Simulation summary

Calculations on BaSm2PtO5 (P4/mbm) with r²SCAN yield an elongation of the equilibrium morphology of 1, a flatness of the equilibrium crystal shape of 1.07, a Wulff-shape surface energy Σγ_hkl A_hkl/ΣA_hkl of 1.40 J/m2 and a formation energy at a particle size of 5 nm of -2.754 eV atom⁻¹.
Calculations on HfMoSi (Pnma) with r²SCAN yield an elongation of the equilibrium morphology of 1.04, a flatness of the equilibrium crystal shape of 1.003, a proportion of the equilibrium particle surface occupied by the dominant facet type of 35 %, a Wulff-shape surface energy Σγ_hkl A_hkl/ΣA_hkl of 2.46 J/m2, a formation energy at a particle size of 5 nm of -0.419 eV atom⁻¹ and a sphericity of the equilibrium crystal shape of 0.94.
Calculations on orthorhombic dysprosium aluminate with r²SCAN yield an elongation of the equilibrium morphology of 1.067, a flatness of the equilibrium crystal shape of 1.02, a proportion of the equilibrium particle surface occupied by the dominant facet type of 52 %, a Wulff-shape surface energy Σγ_hkl A_hkl/ΣA_hkl of 1.75 J/m2, a formation energy at a particle size of 5 nm of -3.529 eV atom⁻¹ and a sphericity of the equilibrium crystal shape of 0.94.
With r2SCAN+rVV10, we obtain for Ca2ZnN2 (I4/mmm) an elongation of the equilibrium morphology of 1.31, a flatness of the equilibrium crystal shape of 1, a proportion of the equilibrium particle surface occupied by the dominant facet type of 64 %, a Wulff-shape surface energy Σγ_hkl A_hkl/ΣA_hkl of 0.92 J/m2, a formation energy at a particle size of 5 nm of -0.778 eV atom⁻¹ and a sphericity of the equilibrium crystal shape of 0.82.
With r²SCAN, we obtain for inverse perovskite Eu3PbO an elongation of the equilibrium morphology of 1, a flatness of the equilibrium crystal shape of 1, a proportion of the equilibrium particle surface occupied by the dominant facet type of 35 %, a Wulff-shape surface energy Σγ_hkl A_hkl/ΣA_hkl of 0.818 J/m2, a formation energy at a particle size of 5 nm of -1.534 eV atom⁻¹ and a sphericity of the equilibrium crystal shape of 0.97.
Calculations on Ce3BiTe2 (P-3m1) with r2SCAN+rVV10 yield an elongation of the equilibrium morphology of 1, a flatness of the equilibrium crystal shape of 1, a Wulff-shape surface energy Σγ_hkl A_hkl/ΣA_hkl of 0.604 J/m2 and a formation energy at a particle size of 5 nm of -1.325 eV atom⁻¹.
With r²SCAN, we obtain for ordered ScSe0.2S0.8 (R-3m) an elongation of the equilibrium morphology of 1, a flatness of the equilibrium crystal shape of 1, a proportion of the equilibrium particle surface occupied by the dominant facet type of 100 %, a Wulff-shape surface energy Σγ_hkl A_hkl/ΣA_hkl of 0.60 J/m2, a formation energy at a particle size of 5 nm of -1.947 eV atom⁻¹ and a sphericity of the equilibrium crystal shape of 0.81.
With r2SCAN+rVV10, we obtain for TiAsTe (Immm) an elongation of the equilibrium morphology of 1.18, a flatness of the equilibrium crystal shape of 1.69, a proportion of the equilibrium particle surface occupied by the dominant facet type of 58 %, a Wulff-shape surface energy Σγ_hkl A_hkl/ΣA_hkl of 0.777 J/m2, a formation energy at a particle size of 5 nm of -0.655 eV atom⁻¹ and a sphericity of the equilibrium crystal shape of 0.84.
With r2SCAN+rVV10, we obtain for Zn5TeSe4 (I-4m2) an elongation of the equilibrium morphology of 1, a flatness of the equilibrium crystal shape of 1.02, a proportion of the equilibrium particle surface occupied by the dominant facet type of 67 %, a Wulff-shape surface energy Σγ_hkl A_hkl/ΣA_hkl of 0.50 J/m2, a formation energy at a particle size of 5 nm of -0.657 eV atom⁻¹ and a sphericity of the equilibrium crystal shape of 0.905.
With r2SCAN+rVV10, we obtain for In5Se (C2/m) an elongation of the equilibrium morphology of 1.06, a flatness of the equilibrium crystal shape of 1.13, a proportion of the equilibrium particle surface occupied by the dominant facet type of 45 %, a Wulff-shape surface energy Σγ_hkl A_hkl/ΣA_hkl of 0.47 J/m2, a formation energy at a particle size of 5 nm of -0.055 eV atom⁻¹ and a sphericity of the equilibrium crystal shape of 0.91.
With r²SCAN, we obtain for Mn2Ga3 (P4/m) an elongation of the equilibrium morphology of 1.03, a flatness of the equilibrium crystal shape of 1, a Wulff-shape surface energy Σγ_hkl A_hkl/ΣA_hkl of 0.913 J/m2, a formation energy at a particle size of 5 nm of -0.064 eV atom⁻¹ and a sphericity of the equilibrium crystal shape of 0.88.
Calculations on YNiGa (Pnma) with r2SCAN+rVV10 yield an elongation of the equilibrium morphology of 1.13, a flatness of the equilibrium crystal shape of 1.09, a proportion of the equilibrium particle surface occupied by the dominant facet type of 34 %, a Wulff-shape surface energy Σγ_hkl A_hkl/ΣA_hkl of 1.535 J/m2, a formation energy at a particle size of 5 nm of -0.448 eV atom⁻¹ and a sphericity of the equilibrium crystal shape of 0.94.
Calculations on Cu3Nb2O8 (P-1) with r²SCAN yield an elongation of the equilibrium morphology of 1.14, a flatness of the equilibrium crystal shape of 1.34, a proportion of the equilibrium particle surface occupied by the dominant facet type of 13 %, a Wulff-shape surface energy Σγ_hkl A_hkl/ΣA_hkl of 0.882 J/m2, a formation energy at a particle size of 5 nm of -1.800 eV atom⁻¹ and a sphericity of the equilibrium crystal shape of 0.91.
With r²SCAN, we obtain for Ti3SiN2 (P63/mmc) an elongation of the equilibrium morphology of 1.9, a flatness of the equilibrium crystal shape of 1, a proportion of the equilibrium particle surface occupied by the dominant facet type of 46 %, a Wulff-shape surface energy Σγ_hkl A_hkl/ΣA_hkl of 1.946 J/m2, a formation energy at a particle size of 5 nm of -1.331 eV atom⁻¹ and a sphericity of the equilibrium crystal shape of 0.88.
Calculations on MnPd6Bi (P4/mmm) with r²SCAN yield an elongation of the equilibrium morphology of 1, a flatness of the equilibrium crystal shape of 1.13, a Wulff-shape surface energy Σγ_hkl A_hkl/ΣA_hkl of 1.268 J/m2, a formation energy at a particle size of 5 nm of -0.143 eV atom⁻¹ and a sphericity of the equilibrium crystal shape of 0.93.
With r²SCAN, we obtain for Zr3NiO (Cmcm) an elongation of the equilibrium morphology of 1.03, a flatness of the equilibrium crystal shape of 1.18, a proportion of the equilibrium particle surface occupied by the dominant facet type of 24.7 %, a Wulff-shape surface energy Σγ_hkl A_hkl/ΣA_hkl of 1.80 J/m2, a formation energy at a particle size of 5 nm of -1.168 eV atom⁻¹ and a sphericity of the equilibrium crystal shape of 0.94.